Calculated properties

crystal; space group; method; remark; result
barium manganese arsenide(0 0 1) slab; I4/mmm; DFT (r2SCAN); -; E_surf 0.6 J/m2
MgSc3C(2 1 1) slab; Pm-3m; DFT (r2SCAN); -; E_surf 1.6 J/m2
KBF4Xe2; I-4; r2SCAN+rVV10; -; magnetic moment per atom 0.0 μ_B/atom
Ni9ZnO10; P-1; Boltzmann equation in the hybrid HSE06; without scattering by spins; "ratio of maximum to minimum directional lattice thermal conductivity at 300 K from the Boltzmann transport equation with HSE06 1.14; LTC in the most thermally resistive direction at 300 K from the phonon Boltzmann equation at the HSE06 level 18.70 W/m-K; average lattice thermal conductivity at 300 K (HSE06) 20.14 W/m-K"